Computed values

Q: What does a fit to the RPA's screening (on r2SCAN's bands) give for alpha-sodium tetrathioantimonate?
A: The screening wave vector is 1.19 Å⁻¹.

Q: What does a fit to the RPA's screening (on r2SCAN's bands) give for Sc₂₄Al₄₀O₉₅S (P1)?
A: The screening wave vector is 1.43 Å⁻¹.

Task: estimate the a fit to the RPA's screening (on r2SCAN's bands) result for ilmenite-type lithium metaniobate (R3̄).
Answer: screening wave vector 1.40 Å⁻¹

Task: estimate the a fit to the RPA's screening (on r2SCAN's bands) result for AgGaTe₂ (silver gallium ditelluride) (I4̄2d).
Answer: screening wave vector 1.16 Å⁻¹

Task: estimate the a fit to the RPA's screening (on r2SCAN's bands) result for MgSb₂Se₄ (C2/m).
Answer: screening wave vector 1.18 Å⁻¹

Q: What does a fit to the RPA's screening (on r2SCAN's bands) give for BaAs₂S₄ (Cc)?
A: The screening wave vector is 1.22 Å⁻¹.

Q: What does a fit to the RPA's screening (on r2SCAN's bands) give for Ba₄Sn₃O₁₀ (Cmce)?
A: The screening wave vector is 1.36 Å⁻¹.

Task: estimate the a fit to the RPA's screening (on r2SCAN's bands) result for YZn3P3 (P63/mmc).
Answer: screening wave vector 1.27 Å⁻¹